## amorphous SiO2 with 4.1 OH/nm², reaction O-H* + Ru(EtCp)2 → O-Ru(EtCp)* + EtCpH (Ru(EtCp)2 = bis(ethylcyclopentadienyl)ruthenium) at a full inhibitor layer of (3-aminopropyl)triethoxysilane (bound by APTES + H* → SiC7H18NO2* + C2H6O; 1.4 per nm²), less one molecule per cell,, 1.45 nm² surface unit cell, gas-phase pressure of 10 Pa
transition-state theory on HSE06-D3(BJ)//r²SCAN+rVV10 results
remark: not checked against measurements; one patch of a glass that a learned potential made; the slab has a lower form; with estimated vibrations
Arrhenius activation energy at 250 °C, relative to the adsorbed state: 2.57 eV
log10 of the rate constant from the adsorbed state in s⁻¹ at 250 °C: -13.6
log10 of the rate constant of the reverse reaction in s⁻¹ at 250 °C: 4.6
EA (Arrhenius) for volatile product desorption at 250 °C: 1.30 eV
log10[k_des(product) (s⁻¹)] at 250 °C: 5.2
base-10 logarithm of the per-site forward rate in s⁻¹ at 250 °C, assuming no reverse reaction: -17.0

## bare W(110) surface, reaction Ru(EtCp)2 → C14H17Ru* + H* (by C-H scission; Ru(EtCp)2 = bis(ethylcyclopentadienyl)ruthenium) at a full inhibitor layer of butanethiol (bound by BuSH → C4H9* + S* + ½ H2; 2.7 per nm²), 1.48 nm² surface unit cell, gas-phase pressure of 10 Pa
transition-state theory on r²SCAN+rVV10 results
remark: not checked against measurements; an unconfirmed saddle; the inhibitors move aside, over an unknown barrier; with estimated vibrations
Arrhenius activation energy at 250 °C, relative to the adsorbed state: 1.29 eV
log10 of the forward prefactor in s⁻¹ at 250 °C, with the adsorbed state as the initial state: 12.6
log10 of the rate constant from the adsorbed state in s⁻¹ at 250 °C: 0.2
log10 of the rate constant of the reverse reaction in s⁻¹ at 250 °C: 4.9
log10 of the reactive sticking coefficient at 250 °C: -10.2

## bare Ru(0001) surface, reaction RuO4 → RuO3* + O* at a full inhibitor layer of methanesulfonic acid (bound by MeSO3H → CH3SO3* + ½ H2; 5.7 per nm²), less one molecule per cell,, 1.57 nm² surface unit cell, gas-phase pressure of 10 Pa
transition-state theory on optB88-vdW//r²SCAN+rVV10 results
remark: not checked against measurements; from a constrained structure, not a true saddle; its electronic state is in doubt; the inhibitors move aside, over an unknown barrier; with estimated vibrations
Arrhenius activation energy at 250 °C, relative to the adsorbed state: 0.86 eV
log10 of the rate constant from the adsorbed state in s⁻¹ at 250 °C: 4.9
log10 of the rate constant of the reverse reaction in s⁻¹ at 250 °C: 4.3
base-10 logarithm of the per-site forward rate in s⁻¹ at 250 °C, assuming no reverse reaction: 4.2

## Cl-terminated Si0.5Ge0.5(100)-(2×1) (one Cl per dimer atom), reaction Cl* + SiH2Cl2 → H* + SiHCl3, 1.22 nm² surface unit cell, gas-phase pressure of 10 Pa
transition-state theory on ωB97M-V//r²SCAN+rVV10 results
remark: r2SCAN+rVV10 missed its lab check on sticking probabilities; one random arrangement of the alloy
Arrhenius activation energy at 250 °C, relative to the adsorbed state: 1.37 eV
log10 of the rate constant from the adsorbed state in s⁻¹ at 250 °C: -1.8
log10 of the rate constant of the reverse reaction in s⁻¹ at 250 °C: -5.1
log10 of the reactive sticking coefficient at 250 °C: -15.7

## amorphous Al2O3 with an OH density of 7.2 per nm², holding the product of O-H* + WCl5 → O-WCl4* + HCl, reaction WCl4* + H2 → WHCl3* + HCl, 1.11 nm² surface unit cell, gas-phase pressure of 10 Pa
transition-state theory on optB88-vdW//r²SCAN+rVV10 results
remark: not checked against measurements; one patch of a glass that a learned potential made; the precursor's own reaction is doubtful; the slab has a lower form
Arrhenius activation energy at 250 °C, relative to the adsorbed state: 0.94 eV
log10 of the rate constant from the adsorbed state in s⁻¹ at 250 °C: 2.6
log10 of the rate constant of the reverse reaction in s⁻¹ at 250 °C: 7.9
EA (Arrhenius) for volatile product desorption at 250 °C: 0.46 eV
log10[k_des(product) (s⁻¹)] at 250 °C: 10.8
log10 of the reactive sticking coefficient at 250 °C: -12.8

## amorphous Ta2O5 with 4.7 OH/nm², reaction C2H3O2* + H2O → AcOH + OH* at a full inhibitor layer of acetic acid (bound by AcOH + OH* → C2H3O2* + H2O; 3.9 per nm²), 1.27 nm² surface unit cell, gas-phase pressure of 10 Pa
transition-state theory on rev-vdW-DF2//r²SCAN+rVV10 results
remark: r2SCAN+rVV10 missed its lab check on layers' densities and losses; includes a rearrangement of the surface; one patch of a glass that a learned potential made; the reference surface relaxed to a lower form; the slab has a lower form
Arrhenius activation energy at 250 °C, relative to the adsorbed state: 0.09 eV
log10 of the rate constant from the adsorbed state in s⁻¹ at 250 °C: 11.8

## amorphous TiO2 with 4.1 OH per nm², reaction O-H* + HfCp(OMe)3 → O-Hf(C5H5)(OMe)2* + MeOH (HfCp(OMe)3 = (cyclopentadienyl)trimethoxohafnium), 1.46 nm² cell, gas at 10 Pa
transition-state theory on ωB97M-V//r²SCAN+rVV10 results
remark: r2SCAN+rVV10 missed its lab check on sticking probabilities; one patch of a glass that a learned potential made; with estimated vibrations
Arrhenius activation energy at 250 °C, relative to the adsorbed state: 0.36 eV
log10 of the rate constant from the adsorbed state in s⁻¹ at 250 °C: 9.3
log10 of the rate constant of the reverse reaction in s⁻¹ at 250 °C: 7.3
log10 of the reactive sticking coefficient at 250 °C: 0.0

## bare Cu(111), reaction HfCp(NMe2)3 → C11H22HfN3* + H* (by C-H scission; HfCp(NMe2)3 = (cyclopentadienyl)tris(dimethylamido)hafnium) at a full inhibitor layer of pivalic acid (bound by tBuCOOH → C5H9O2* + ½ H2; 3.4 per nm²), less one molecule per cell,, 1.48 nm² cell, gas at 10 Pa
transition-state theory on optB88-vdW//r²SCAN+rVV10 results
remark: not checked against measurements; an unconfirmed saddle; the inhibitors move aside, over an unknown barrier; with estimated vibrations
Arrhenius activation energy at 250 °C, relative to the adsorbed state: 1.58 eV
log10 of the rate constant from the adsorbed state in s⁻¹ at 250 °C: -2.5
log10 of the rate constant of the reverse reaction in s⁻¹ at 250 °C: 6.1
log10 of the reactive sticking coefficient at 250 °C: -9.3